Calculations on a Zn atom (bonded to 4 O; 3.91 Å from the defect) at an O vacancy (charge 0; the missing O was bonded to 1 In and 2 Ga; nearest metals In at 1.6 Å, Ga at 1.7 Å, Ga at 2.2 Å, Zn at 3.4 Å and Zn at 3.5 Å) in amorphous In-Ga-Zn oxide (In:Ga:Zn = 2:1:1) with HSE06 on r2SCAN geometries (remark: such values missed their lab check; a learned potential made the glass) yield a ⁶⁷Zn C_Q of -19.8 MHz.

Calculations on a Zn atom (bonded to 4 O; 3.88 Å from the defect) at interstitial H (charge -1; as a hydroxyl; nearest metals Zn at 2.4 Å, Zn at 2.4 Å, Ga at 2.5 Å, Zn at 2.9 Å and Zn at 3.1 Å) in Ga-Zn-O in the amorphous phase (Ga:Zn at. ratio 1:2) with DFT (r2SCAN) (remark: such values missed their lab check; a learned potential made the glass; metals trap two of the electrons, and in HSE06 such forms are almost never as stable as charge +1; includes a lasting rearrangement of the glass) yield a ⁶⁷Zn C_Q of -23.6 MHz and an asymmetry ηQ of the quadrupole coupling tensor of 0.66.

Calculations on a Zn atom (bonded to 4 O at 1.92 to 2.07 Å) in In-Zn-O in the amorphous phase (In:Zn at. ratio 2:1) (defect-free, melt-quenched sample 8) with DFT (r2SCAN) (remark: such values missed their lab check; a learned potential made the glass) yield a ⁶⁷Zn C_Q of 17.9 MHz and an asymmetry ηQ of the quadrupole coupling tensor of 0.61.

With HSE06 on r2SCAN geometries, we obtain for a Zn atom (bonded to 4 O at 1.93 to 2.02 Å) in Ga-Zn-O in the amorphous phase (Ga:Zn at. ratio 1:1) (defect-free, melt-quenched sample 7) (remark: such values missed their lab check; a learned potential made the glass) a ⁶⁷Zn C_Q of -19.2 MHz.

Calculations on a Zn atom (bonded to 4 O; 3.86 Å from the defect) at an O vacancy (charge 0; the missing O was bonded to 1 In and 3 Zn; nearest metals Zn at 1.7 Å, Zn at 1.9 Å, Zn at 2.0 Å, In at 2.6 Å and Zn at 3.1 Å) in In-Zn-O in the amorphous phase (In:Zn at. ratio 1:5) with DFT (r2SCAN) (remark: such values missed their lab check; a learned potential made the glass; it may ionize in a larger cell) yield a ⁶⁷Zn C_Q of -36.3 MHz and an asymmetry ηQ of the quadrupole coupling tensor of 0.66.

Calculations on a Zn atom (bonded to 4 O; 2.86 Å from the defect) at an O vacancy holding two H (charge +2; as one H on metal and a hydroxyl; the missing O was bonded to 1 Ga and 2 Zn; nearest metals Ga at 1.9 Å, Zn at 2.0 Å, Zn at 2.5 Å, Ga at 3.3 Å and Zn at 3.4 Å) in amorphous In-Ga-Zn-O (In:Ga:Zn = 1:1:2) with HSE06 on r2SCAN geometries (remark: such values missed their lab check; a learned potential made the glass) yield a ⁶⁷Zn C_Q of -21.6 MHz.

Calculations on a Zn atom (bonded to 4 O; 1.55 Å from the defect) at an O vacancy (charge +2; the missing O was bonded to 4 Zn; nearest metals Zn at 1.6 Å, Zn at 1.9 Å, Zn at 2.2 Å, Zn at 2.5 Å and Zn at 3.1 Å) in Ga-Zn-O in the amorphous phase (Ga:Zn at. ratio 1:5) with DFT (r2SCAN) (remark: such values missed their lab check; a learned potential made the glass; includes a lasting rearrangement of the glass) yield a ⁶⁷Zn C_Q of 36.8 MHz and an asymmetry ηQ of the quadrupole coupling tensor of 0.44.

With DFT (r2SCAN), we obtain for a Zn atom (bonded to 4 O; 3.68 Å from the defect) at interstitial H (charge +1; as a hydroxyl; nearest metals Zn at 2.3 Å, Ga at 2.4 Å, Zn at 2.5 Å, Ga at 2.7 Å and Ga at 3.2 Å) in Ga-Zn-O in the amorphous phase (Ga:Zn at. ratio 2:1) (remark: such values missed their lab check; a learned potential made the glass; includes a lasting rearrangement of the glass) a ⁶⁷Zn C_Q of 18.5 MHz and an asymmetry ηQ of the quadrupole coupling tensor of 0.86.

Calculations on a Zn atom (bonded to 4 O; 3.74 Å from the defect) at an O vacancy (charge +2; the missing O was bonded to 1 In and 2 Zn; nearest metals Zn at 2.0 Å, In at 2.1 Å, Zn at 2.4 Å, Zn at 3.4 Å and Zn at 3.4 Å) in In-Zn-O in the amorphous phase (In:Zn at. ratio 1:1) with HSE06 on r2SCAN geometries (remark: such values missed their lab check; a learned potential made the glass; includes a lasting rearrangement of the glass) yield a ⁶⁷Zn C_Q of 24.4 MHz.

With LAK on r2SCAN geometries, we obtain for a Zn atom (bonded to 4 O; 2.18 Å from the defect) at an O vacancy (charge 0; the missing O was bonded to 2 In and 2 Zn; nearest metals In at 1.9 Å, In at 1.9 Å, Zn at 2.2 Å, Zn at 2.3 Å and Ga at 3.4 Å) in amorphous InGaZnO4 (cooled at 3 K/ps) (remark: such values missed their lab check; a learned potential made the glass) a ⁶⁷Zn C_Q of -25.5 MHz.

Calculations on a Zn atom (bonded to 4 O; 2.79 Å from the defect) at interstitial H (charge +1; as a hydroxyl; nearest metals Zn at 2.4 Å, Zn at 2.5 Å, Zn at 2.6 Å, Zn at 2.7 Å and In at 2.7 Å) in In-Zn-O in the amorphous phase (In:Zn at. ratio 1:2) with LAK on r2SCAN geometries (remark: such values missed their lab check; a learned potential made the glass) yield a ⁶⁷Zn C_Q of -12.0 MHz.

Calculations on a Zn atom (bonded to 3 O; to 4 O without the defect; 2.46 Å from the defect) at an O vacancy holding one H (charge +1; as H on metal; the missing O was bonded to 1 In and 3 Zn; nearest metals Zn at 1.7 Å, Zn at 2.2 Å, In at 2.2 Å, Zn at 2.5 Å and Zn at 3.2 Å) in In-Zn-O in the amorphous phase (In:Zn at. ratio 1:3) with LAK on r2SCAN geometries (remark: such values missed their lab check; a learned potential made the glass) yield a ⁶⁷Zn C_Q of 51.8 MHz.

Calculations on a Zn atom (bonded to 4 O at 1.94 to 2.12 Å) in amorphous In-Ga-Zn oxide (In:Ga:Zn = 3:2:1) (defect-free, quenched sample 3) with DFT (r2SCAN) (remark: such values missed their lab check; a learned potential made the glass; the sign means little, as η is near 1) yield a ⁶⁷Zn C_Q of -24.2 MHz and an asymmetry ηQ of the quadrupole coupling tensor of 0.95.

With LAK on r2SCAN geometries, we obtain for a Zn atom (bonded to 4 O; 2.80 Å from the defect) at an O vacancy (charge +2; the missing O was bonded to 1 In and 2 Ga; nearest metals In at 2.4 Å, Ga at 2.4 Å, Zn at 2.7 Å, Zn at 2.8 Å and Zn at 3.0 Å) in amorphous In-Ga-Zn-O (In:Ga:Zn = 1:2:1) (remark: such values missed their lab check; a learned potential made the glass) a ⁶⁷Zn C_Q of -15.5 MHz.

With LAK on r2SCAN geometries, we obtain for a Zn atom (bonded to 4 O; 2.60 Å from the defect) at an O vacancy holding one H (charge -1; as H on metal; the missing O was bonded to 1 In, 1 Ga and 2 Zn; nearest metals Zn at 1.6 Å, Zn at 1.8 Å, Ga at 2.2 Å, In at 2.3 Å and Zn at 2.6 Å) in amorphous In-Ga-Zn-O (In:Ga:Zn = 1:3:6) (remark: such values missed their lab check; a learned potential made the glass; it may ionize in a larger cell; metals trap two of the electrons, and in HSE06 such forms are almost never as stable as charge +1) a ⁶⁷Zn C_Q of 18.0 MHz.

Calculations on a Zn atom (bonded to 5 O; 3.88 Å from the defect) at an O vacancy with one H 2.6 Å away (charge -1; as H on metal; the missing O was bonded to 2 In and 2 Zn; the metals nearest to the vacant site are In at 1.6 Å, In at 1.9 Å, Zn at 2.6 Å, Zn at 2.7 Å and Zn at 2.9 Å) in amorphous In-Ga-Zn-O (In:Ga:Zn = 5:1:6) with DFT (r2SCAN) (remark: such values missed their lab check; a learned potential made the glass; it may ionize in a larger cell; metals trap two of the electrons, and in HSE06 such forms are almost never as stable as charge +1) yield a ⁶⁷Zn C_Q of -13.7 MHz and an asymmetry ηQ of the quadrupole coupling tensor of 0.68.

With DFT (r2SCAN), we obtain for a Zn atom (with a share of the trapped electrons; neighbours O at 2.01, 2.05 and 2.09 Å; nearest metal In at 2.77 Å; 3.52 Å from the defect) at interstitial H (charge -1; as a hydroxyl; nearest metals Zn at 2.5 Å, In at 2.5 Å, Zn at 2.5 Å, Zn at 2.6 Å and In at 2.7 Å) in amorphous In-Ga-Zn-O (In:Ga:Zn = 2:1:3) (remark: such values missed their lab check; a learned potential made the glass; it may ionize in a larger cell; metals trap two of the electrons, and in HSE06 such forms are almost never as stable as charge +1) a ⁶⁷Zn C_Q of 8.4 MHz and an asymmetry ηQ of the quadrupole coupling tensor of 0.42.

Calculations on a Zn atom (with a share of the trapped electrons; neighbours O at 1.99, 2.00 and 2.11 Å; nearest metal Ga at 2.37 Å; 1.74 Å from the defect) at an O vacancy holding one H (charge -1; as H on metal; the missing O was bonded to 2 Ga and 1 Zn; nearest metals Ga at 1.6 Å, Zn at 1.7 Å, Ga at 1.9 Å, Ga at 2.9 Å and Zn at 3.4 Å) in amorphous In-Ga-Zn oxide (In:Ga:Zn = 1:3:2) with HSE06 on r2SCAN geometries (remark: such values missed their lab check; a learned potential made the glass; it may ionize in a larger cell; metals trap two of the electrons, and in HSE06 such forms are almost never as stable as charge +1) yield a ⁶⁷Zn C_Q of 14.0 MHz and an asymmetry ηQ of the quadrupole coupling tensor of 0.68.

Calculations on a Zn atom (bonded to 4 O at 1.92 to 2.20 Å) in Ga-Zn-O in the amorphous phase (Ga:Zn at. ratio 5:1) (defect-free, melt-quenched sample 4) with HSE06 on r2SCAN geometries (remark: such values missed their lab check; a learned potential made the glass) yield a ⁶⁷Zn C_Q of 45.5 MHz.

Calculations on a Zn atom (bonded to 3 O; to 4 O without the defect; 2.55 Å from the defect) at an O vacancy (charge +2; the missing O was bonded to 1 In, 1 Ga and 1 Zn; nearest metals Ga at 2.4 Å, Zn at 2.6 Å, In at 2.6 Å, Ga at 2.8 Å and Ga at 2.9 Å) in amorphous In-Ga-Zn-O (In:Ga:Zn = 1:4:1) with HSE06 on r2SCAN geometries (remark: such values missed their lab check; a learned potential made the glass) yield a ⁶⁷Zn C_Q of 56.5 MHz.